First-principles data

[r2SCAN meta-GGA] Tb10Mn13C18 [I-43m]: number of electrons in occupied 5d states per Tb atom = 2.1, number of electrons in occupied 3d states per Mn atom = 5.7, centre of gravity of the occupied Mn 3d states with respect to the Fermi energy = -2.86 eV, number of electrons in occupied 2p states per C atom = 3.3, centre of gravity of the occupied C 2p states with respect to the Fermi energy = -3.84 eV
[r2SCAN meta-GGA] BaPt2Sc2 [No. 139]: ρλ along the worst axis = 33.1 ×10⁻¹⁶ Ω m²